Computed values

- O vacancy in a TiN(001)/monoclinic HfO2(010)/TiN(001) stack, within the monoclinic HfO2 layer, d = 6.9 Å from the electrode's outermost plane, interface 2, 4 Hf neighbours, 9.4×10¹³ cm^-2: LAK (remark: one site in one model; not checked against measurements) formation energy at the Fermi energy of the electrode, using the O2 molecule as the chemical potential reference 6.62 eV, E(O in the electrode on an inner N site, that N displaced towards or into the interface) − E(O at this site) 6.88 eV, energy change on transferring O from this site to a pre-existing N vacancy in the gate metal (negative if favorable) 2.18 eV, relocation energy of oxygen from this site to the nearest interface (negative if favorable) 1.10 eV
- H interstitial in an Mo(110)-electroded amorphous Al2O3 stack, distance 5.9 Å to the electrode's outermost atomic plane, interface 1, in the a-Al2O3 layer, 8.9×10¹³ cm⁻²: HSE06 (remark: one site in one model; only one void was searched; not checked against measurements) formation energy at the Fermi energy of the electrode, using the H2 molecule as the chemical potential reference 0.42 eV